Computed values

[r2SCAN+rVV10+SOC] AgSe2Y [P212121, no. 19] (remark: doubtful: it includes the strain energy of another functional's geometry): energy of formation = -1.42 eV/atom
[PBEsol] Pb6Sn4S6TeSe3 [Cm]: energy of formation = -0.48 eV/atom